DFT results

| Compound | Space group | System | experiment | Theory | Result |
|---|---|---|---|---|---|
| YGaTeO6 | P-31c | - | - | r²SCAN | density 5.76 g cm⁻³; E_hull (compound itself excluded from the hull) -14 meV atom⁻¹; cohesive energy E_c 5.17 eV atom⁻¹ |
| beta-NaFeO2-type ZnGeN2 | - | - | - | r²SCAN | density 6.05 g cm⁻³; E_hull (compound itself excluded from the hull) -231 meV atom⁻¹; cohesive energy E_c 4.04 eV atom⁻¹ |
| Y4Sb3 | I-43d | - | - | r²SCAN | density 6.10 g cm⁻³; E_hull (compound itself excluded from the hull) 37 meV atom⁻¹; cohesive energy E_c 4.63 eV atom⁻¹; DOS at E_F 0.57 per eV per atom |
| V64CuAl31C32 | P-6m2 | - | - | r²SCAN | density 4.99 g cm⁻³; E_hull (compound itself excluded from the hull) 4 meV atom⁻¹; cohesive energy E_c 5.72 eV atom⁻¹; DOS at E_F 0.58 per eV per atom |
| HfNiSi | Pnma | - | - | r²SCAN | density 10.20 g cm⁻³; E_hull (compound itself excluded from the hull) -45 meV atom⁻¹; cohesive energy E_c 6.16 eV atom⁻¹; DOS at E_F 0.12 per eV per atom |
| Hf2AsTe2 | R-3m | - | - | r2SCAN+rVV10 | density 8.85 g cm⁻³; E_hull (compound itself excluded from the hull) -7 meV atom⁻¹; cohesive energy E_c 5.35 eV atom⁻¹; DOS at E_F 0.29 per eV per atom |
| (NO2)8Tc(AsF6)7F6 | P1 | - | - | r2SCAN+rVV10 | density 3.28 g cm⁻³; E_hull (compound itself excluded from the hull) -4 meV atom⁻¹; cohesive energy E_c 3.62 eV atom⁻¹ |
| K2BeSe2 | Ibam | - | - | r2SCAN+rVV10 | density 3.11 g cm⁻³; E_hull (compound itself excluded from the hull) -49 meV atom⁻¹; cohesive energy E_c 3.47 eV atom⁻¹ |
| Er3Cu3Sb4 | I-43d | - | - | HSE06+D3 | density 9.73 g cm⁻³; E_hull (compound itself excluded from the hull) -48 meV atom⁻¹ |
| Rh3Te4 | C2/m | - | - | r²SCAN | density 8.75 g cm⁻³; E_hull (compound itself excluded from the hull) -1 meV atom⁻¹; cohesive energy E_c 4.06 eV atom⁻¹; DOS at E_F 0.41 per eV per atom |
| Hg3CdTe4 | P-43m | - | - | r2SCAN+rVV10 | density 7.32 g cm⁻³; E_hull (compound itself excluded from the hull) 4 meV atom⁻¹; cohesive energy E_c 1.94 eV atom⁻¹ |
| TiZnAl2 | P4/mmm | - | - | r²SCAN | density 4.62 g cm⁻³; E_hull (compound itself excluded from the hull) -13 meV atom⁻¹; cohesive energy E_c 3.76 eV atom⁻¹; DOS at E_F 0.30 per eV per atom |
| PbSb2Te4 | R-3m | - | - | r2SCAN+rVV10 | density 6.83 g cm⁻³; cohesive energy E_c 2.87 eV atom⁻¹ |
| Te2O3F2 | P-1 | - | - | r2SCAN+D4 | density 5.61 g cm⁻³; E_hull (compound itself excluded from the hull) -18 meV atom⁻¹ |
| rhombohedral perovskite LaAlO3 | - | - | density 6.532 g/cm³ (perovskite, from unit-cell volume) | r²SCAN | density 6.51 g cm⁻³; E_hull (compound itself excluded from the hull) -69 meV atom⁻¹; cohesive energy E_c 6.83 eV atom⁻¹ |
| UCoGe | Pnma | - | - | r²SCAN | density 11.60 g cm⁻³; E_hull (compound itself excluded from the hull) -49 meV atom⁻¹; cohesive energy E_c 5.09 eV atom⁻¹; DOS at E_F 0.48 per eV per atom |
| Ni4Sn3Si | P21/m | - | - | r²SCAN | density 8.29 g cm⁻³; E_hull (compound itself excluded from the hull) 115 meV atom⁻¹; cohesive energy E_c 4.32 eV atom⁻¹; DOS at E_F 0.27 per eV per atom |
| CaMg3Si4O12 | C2 | - | - | r2SCAN+rVV10 | density 3.24 g cm⁻³; E_hull (compound itself excluded from the hull) 17 meV atom⁻¹; cohesive energy E_c 6.22 eV atom⁻¹ |
| Cu3ScO6 | C2/m | - | - | r²SCAN | density 4.67 g cm⁻³; E_hull (compound itself excluded from the hull) 129 meV atom⁻¹; cohesive energy E_c 4.58 eV atom⁻¹ |
| ZrOsSi | Pnma | - | - | r²SCAN | density 10.58 g cm⁻³; E_hull (compound itself excluded from the hull) -106 meV atom⁻¹; cohesive energy E_c 7.04 eV atom⁻¹; DOS at E_F 0.14 per eV per atom |
| HfPdCu | P4/nmm | - | - | r²SCAN | density 12.07 g cm⁻³; E_hull (compound itself excluded from the hull) 22 meV atom⁻¹; cohesive energy E_c 5.31 eV atom⁻¹; DOS at E_F 0.32 per eV per atom |
| PbCuO2 | Imma | - | - | r²SCAN | density 8.86 g cm⁻³; E_hull (compound itself excluded from the hull) 37 meV atom⁻¹; cohesive energy E_c 4.05 eV atom⁻¹ |
| MnRuAs2 | P21/m | - | - | r²SCAN | density 7.88 g cm⁻³; E_hull (compound itself excluded from the hull) 57 meV atom⁻¹; cohesive energy E_c 4.18 eV atom⁻¹; DOS at E_F 0.32 per eV per atom |
| TiMo4 | I4/m | - | - | r²SCAN | density 9.19 g cm⁻³; E_hull (compound itself excluded from the hull) 18 meV atom⁻¹; cohesive energy E_c 5.56 eV atom⁻¹; DOS at E_F 0.59 per eV per atom |
| Pr2FeRuSi2 | P-4m2 | - | - | r²SCAN | density 6.73 g cm⁻³; E_hull (compound itself excluded from the hull) 66 meV atom⁻¹; DOS at E_F 0.47 per eV per atom |
| Sc3SbO | Pm-3m | - | - | r2SCAN+rVV10 | density 5.27 g cm⁻³; E_hull (compound itself excluded from the hull) 214 meV atom⁻¹; cohesive energy E_c 5.30 eV atom⁻¹; DOS at E_F 1.04 per eV per atom |
| BaPtSn | P213 | - | - | r²SCAN | density 8.20 g cm⁻³; E_hull (compound itself excluded from the hull) -92 meV atom⁻¹; cohesive energy E_c 4.62 eV atom⁻¹; DOS at E_F 0.20 per eV per atom |
| CdGa4Sb4Se | Cm | - | - | r2SCAN+rVV10 | density 5.59 g cm⁻³; E_hull (compound itself excluded from the hull) 26 meV atom⁻¹; cohesive energy E_c 3.02 eV atom⁻¹ |
| KPd2Hg3 | P6/mmm | - | - | r²SCAN | density 9.98 g cm⁻³; E_hull (compound itself excluded from the hull) 19 meV atom⁻¹; cohesive energy E_c 2.00 eV atom⁻¹; DOS at E_F 0.37 per eV per atom |
| stishovite (SiO2) | P42/mnm | - | density 4.3 g/cm³ (stishovite), cohesive energy 1809.7 kJ/mol (stishovite, 298 K, enthalpy of atomisation from thermochemical data) | r²SCAN | density 4.27 g cm⁻³; cohesive energy E_c 6.33 eV atom⁻¹ |
| WIr31 | Pm-3m | without spin polarization | - | r²SCAN | density 22.38 g cm⁻³; cohesive energy E_c 7.18 eV atom⁻¹; DOS at E_F 0.919 per eV per atom |
| Ti5Hg3 | P4/mmm | - | - | r²SCAN | density 9.59 g cm⁻³; E_hull (compound itself excluded from the hull) 26 meV atom⁻¹; cohesive energy E_c 3.21 eV atom⁻¹; DOS at E_F 0.78 per eV per atom |